crystal & space group & method & min. optical phonon freq. at Γ (imag. as negative) [cm-1] \\
\hline
Sn2S2SeTe & P3m1 & DFT-LDA & 27.68 \\